First-principles data

Ac₃MoN₅ (space group I4/mcm, #140)
functional: r2SCAN
in-plane (ab) hole effective mass: 0.56 m_0
hole effective mass along c: 19 m_0

KZn₄P₃ (space group R3̄m, #166)
functional: r2SCAN with spin–orbit coupling
magnitude of the valence-band spin splitting: 0.00 meV
linear-in-k valence-band spin-splitting parameter: 0.00 eV Å
conduction band spin-splitting energy: 0.00 meV
conduction band spin splitting parameter αc: 0.00 eV Å

C₇H₁₂AgBrN₂O₇S (space group P1̄, #2)
functional: r2SCAN+rVV10
occupation n_4p per Br atom: 5.0
bromine 4p band centre (filled states only, valence band top at zero): -2.87 eV

Cs2YCuBr6 (space group Fm-3m)
functional: r2SCAN with spin–orbit coupling
magnitude of the valence-band spin splitting: 0.00 meV
linear-in-k valence-band spin-splitting parameter: 0.00 eV Å
conduction band spin-splitting energy: 0.00 meV
conduction band spin splitting parameter αc: 0.00 eV Å

RhPd₂AgIn₄ (space group R3̄m, #166)
functional: r2SCAN
G: 25.6 GPa
Young's modulus of elasticity: 71.9 GPa
Poisson ratio (ν): 0.40
ρ_calc: 10.3 g/cm3
bulk modulus B: 123 GPa
universal anisotropy index (5G_V/GR + KV/KR − 6): 3.1

ordered Hf₀.₂₅Zr₀.₇₅Al₂ (space group R3m, #160)
functional: r2SCAN
avg. Bader charge (Hf): 0.83 e
avg. Bader charge (Zr): 0.94 e
avg. Bader charge (Al): -0.46 e

Tl2ReI4Cl2 (space group C2/m)
functional: r2SCAN+rVV10
shortest Re–Cl bond length: 2.34 Å
shortest Re–I bond length: 2.73 Å
shortest Tl–Cl bond length: 3.18 Å

Na₃EuTi₂Nb₂O₁₂ (space group P1, #1)
functional: r2SCAN
energy above the convex hull: 11 meV atom⁻¹
energy of cohesion: 6.03 eV atom⁻¹
ρ_calc: 5.00 g/cm3